Calculated properties

Al (Fm-3m, cubic), H<sub>i</sub> center by RPBE + defect scattering theory → dρ_0/dc (c → 0) 0.680 μΩ cm per at.%
Cu<sub>3</sub>Al (Pmmn, orthorhombic), Cu<sub>Al</sub> center, axes labelled so that a is shorter than b by PBEsol + defect scattering theory (remark: not checked against measurements) → average residual resistivity per at.% over crystal directions, dilute limit 2.66 μΩ cm per at.%